Calculations on Bi2Te3-type In2Te3 (on the lattice of Sb2Te3) with r²SCAN+rVV10 yield an average DOS within approximately ±0.2 eV of the Fermi level of 0.340 states/eV per atom. With r²SCAN, we obtain for rhombohedral Mg1 Sb2 Sn1 in R3m, No. 160 an average DOS within approximately ±0.2 eV of the Fermi level of 0.105 states/eV per atom. With DFT-LDA, we obtain for Ni4AgCuSn2 in R-3m (+1.5% uniaxial strain along [0001]) an average DOS within approximately ±0.2 eV of the Fermi level of 0.519 states/eV per atom. With GGA-PBEsol, we obtain for RuWO5 in I4mm (+1.5% shear strain between [100] and [001]) an average DOS within approximately ±0.2 eV of the Fermi level of 0.588 states/eV per atom, an electron spin polarization in an energy window around E_F of -8.76 %, a maximum local spin moment of 0.405 μ_B, an E(ε) − E(0) of 0.153 meV per atom and a shear stress τ of 0.191 GPa. With WC, we obtain for tetragonal Co1 Fe1 Mn1 Pd1 in P4mm, No. 99 an average DOS within approximately ±0.2 eV of the Fermi level of 1.250 states/eV per atom, a mean Fermi velocity ⟨v_F⟩ of 1.972 10⁵ m/s, an electron spin polarization in an energy window around E_F of 23.55 % and a maximum local spin moment of 2.666 μ_B. Calculations on rhombohedral C2 Hf1 Ta1 in R-3m, No. 166 (-0.5% biaxial strain in the (0001) plane) with GGA-PBE yield an average DOS within approximately ±0.2 eV of the Fermi level of 0.225 states/eV per atom, an E(ε) − E(0) of 1.115 meV per atom and an average of the two in-plane principal stresses (tension taken as positive) of -2.994 GPa. With GGA-PBE, we obtain for rhombohedral C5 Hf2 W1 Zr2 in R-3m, No. 166 (+0.5% biaxial strain in the (0001) plane) an average DOS within approximately ±0.2 eV of the Fermi level of 0.227 states/eV per atom. With DFT-LDA, we obtain for hexagonal Mo1 O2 S2 W1 in P-6m2, No. 187 an average DOS within approximately ±0.2 eV of the Fermi level of 0.116 states/eV per atom. With r²SCAN, we obtain for Cu2NiAg in R3m an average DOS within approximately ±0.2 eV of the Fermi level of 0.513 states/eV per atom and a mean Fermi velocity ⟨v_F⟩ of 5.666 10⁵ m/s. With GGA-PBEsol, we obtain for NbSi3C2Ge2 in Amm2 (at 10 GPa) an average DOS within approximately ±0.2 eV of the Fermi level of 0.311 states/eV per atom. With GGA-PBEsol, we obtain for trigonal C1 Mo1 N1 Nb1 in P3m1, No. 156 (+1% uniaxial strain along [0001]) an average DOS within approximately ±0.2 eV of the Fermi level of 0.372 states/eV per atom, a mean Fermi velocity ⟨v_F⟩ of 3.352 10⁵ m/s, an E(ε) − E(0) of 1.652 meV per atom and an axial stress under uniaxial loading (tensile positive) of 5.592 GPa. With r²SCAN+rVV10, we obtain for trigonal B1 N2 Sc1 in P3m1, No. 156 an average DOS within approximately ±0.2 eV of the Fermi level of 0.061 states/eV per atom. Calculations on trigonal ordered ReS0.5Se1.5 in P3m1, No. 156 with DFT-LDA yield an average DOS within approximately ±0.2 eV of the Fermi level of 0.720 states/eV per atom. With GGA-PBEsol, we obtain for orthorhombic Co1 H3 Zr1 in Cmcm, No. 63 (+1.5% biaxial strain in the (001) plane) an average DOS within approximately ±0.2 eV of the Fermi level of 0.480 states/eV per atom, an electron spin polarization in an energy window around E_F of 2.80 % and a maximum local spin moment of 0.334 μ_B. Calculations on orthorhombic Cr1 Hf1 N1 in Cmmm, No. 65 with GGA-PBEsol yield an average DOS within approximately ±0.2 eV of the Fermi level of 0.787 states/eV per atom, an electron spin polarization in an energy window around E_F of 12.06 % and a maximum local spin moment of 0.818 μ_B. Calculations on La2CoAlO6 in P4/mmm with GGA-PBE (remark: doubtful) yield an average DOS within approximately ±0.2 eV of the Fermi level of 0.196 states/eV per atom.